Computed values

Q: What does PBE give for Os2Si3 [P-4c2]?
A: The calculated smallest direct gap is 0.785 eV.
In experiments on Os2Si3 (orthorhombic, Pbcn), the band gap is 2.3 eV.

Q: What does PBE give for an isolated sheet of ordered W0.5Mo0.5Se1.5Te0.5 (uniaxially strained in-plane by +1.5%, normal to a shortest lattice vector, remaining dimensions unchanged) (remark: doubtful)?
A: The ionization energy is 5.3 eV.